Ca-Rh-Cu compound Ca3RhCu [Pmmn], (001) face, 6.5 Å film / GAM (remark: doubtful) / density of states within about 0.2 eV of the Fermi level: 0.569 states/eV per atom
Pd-Au-Sn compound Pd8AuSn2 [Immm], (001) face, 12.0 Å film / rev-vdW-DF2 / density of states within about 0.2 eV of the Fermi level: 0.533 states/eV per atom
Y6AlSb2 (yttrium aluminum antimonide) [P-62m], (10-10) face, 14.1 Å film / HSE06 / density of states within about 0.2 eV of the Fermi level: 0.732 states/eV per atom
CaMg6Y2 [P6/mmm], (10-10) surface, 15.6 Å film / r²SCAN / density of states within about 0.2 eV of the Fermi level: 1.047 states/eV per atom
YSc2S3 [P-3m1], (10-10) surface, 9.6 Å film / r²SCAN / density of states within about 0.2 eV of the Fermi level: 0.570 states/eV per atom
Co-Ni-Zn compound Co2Ni8Zn [C2/m], (100) face, 18.2 Å film / HISS (remark: doubtful: the cells may be in different spin or electronic states, so their differences needn't come from the stated change) / density of states within about 0.2 eV of the Fermi level: 0.168 states/eV per atom / spin polarisation near the Fermi level: 9.15 % / largest spin moment on one atom: 2.363 μB
SrRuIrSi2 (strontium ruthenium iridium silicide) [I-4m2], (100) face, 12.5 Å film / HSE06 / density of states within about 0.2 eV of the Fermi level: 0.360 states/eV per atom
InAl5 [P4/mmm], (110) surface, 4.2 Å film / GAM (remark: doubtful) / density of states within about 0.2 eV of the Fermi level: 0.517 states/eV per atom
NSiZr3(100) [Cmcm], 6.9 Å film / r2SCAN+SOC / density of states within about 0.2 eV of the Fermi level: 0.785 states/eV per atom
GeSi6C [R3m], (11-20) surface, 5.5 Å film / PBEsol (remark: doubtful) / density of states within about 0.2 eV of the Fermi level: 0.268 states/eV per atom
BaRhPdSb2 (barium rhodium palladium antimonide), (100)-oriented film, about 9 Å thick (on the ordered crystal's own axes), with Ni for the outermost Rh / mBEEF (remark: doubtful) / density of states within about 0.2 eV of the Fermi level: 0.555 states/eV per atom
Zr-Ti-Ir-In compound Zr2TiIr2In3 [Amm2], (010) face, 19.3 Å film / LDA / density of states within about 0.2 eV of the Fermi level: 0.576 states/eV per atom
VRh [Cmmm] / rev-vdW-DF2 / density of states within about 0.2 eV of the Fermi level: 0.762 states/eV per atom / mean Fermi velocity: 2.755 10⁵ m/s
Ta-Ru-Pt compound Ta2RuPt [C2/m] / HSE06 / density of states within about 0.2 eV of the Fermi level: 0.531 states/eV per atom
Y-Rh-Au compound Y4Rh2Au [R-3m], (10-11) face, 12.4 Å film / PBEsol / density of states within about 0.2 eV of the Fermi level: 0.776 states/eV per atom
Y2CuGa [P4/mmm], (110) surface, 9.7 Å film / r2SCAN+SOC / density of states within about 0.2 eV of the Fermi level: 0.691 states/eV per atom
Nb2V2C3 (niobium vanadium carbide) [C2/m], (001) face, 14.9 Å film / r2SCAN+SOC / density of states within about 0.2 eV of the Fermi level: 0.506 states/eV per atom
BaIrP (barium iridium phosphide) [Cmce], (110) face, 9.1 Å film / PBEsol (remark: doubtful) / density of states within about 0.2 eV of the Fermi level: 0.431 states/eV per atom
Au-Ag-Zn compound Au2AgZn [R-3m] / r2SCAN+SOC / density of states within about 0.2 eV of the Fermi level: 0.247 states/eV per atom / mean Fermi velocity: 11.77 10⁵ m/s
Sc-Ru-Sn compound ScRu4Sn6 [I-42m], (100) face, 10.2 Å film / r²SCAN / density of states within about 0.2 eV of the Fermi level: 0.570 states/eV per atom
Ti3Cu2O (titanium copper oxide) [P4132], (001) face, 10.0 Å film / r²SCAN / density of states within about 0.2 eV of the Fermi level: 0.926 states/eV per atom
AuSnSb (gold tin antimonide) [Pbca], (001) face, 6.6 Å film / r²SCAN / density of states within about 0.2 eV of the Fermi level: 0.340 states/eV per atom
Sc-Ta compound Sc8Ta [I4/mmm], (001) face, 4.5 Å film / PBEsol / density of states within about 0.2 eV of the Fermi level: 2.029 states/eV per atom
V-Rh compound VRh2 [Pnma], (100) face, 10.3 Å film / r²SCAN / density of states within about 0.2 eV of the Fermi level: 0.941 states/eV per atom